First-principles data

| Formula | Space group | System | Functional | Remark | Result |
|---|---|---|---|---|---|
| orthorhombic EuI2 | Pbca, #61 | (0 1 0) surface, thickness t = 14.8 Å | PBEsol | - | ionization energy 4.2 eV |
| CdIn2SeTe3 | P1 | Zr substituting for In (site 1 of 2), 1 in 10 | BEEF-vdW | doubtful: the moment doesn't fit the electron count, so bands are partly filled on this k-mesh | net magnetic moment of the simulation cell (spin only) 0.749 μ_B; maximum site-projected spin moment 0.380 μ_B |
| Zr5C4N | C2/m, #12 | O_C center (site 2 of 2), on 1 of 12 sublattice sites | HSE06 | - | DOS near EF (about ±0.4 eV) 0.173 states/eV per atom |
| trirutile ZnTa2O6 | - | Hf_Ta center, on 1 of 8 sublattice sites | PBEsol | - | ΔE_sub 0.8 eV |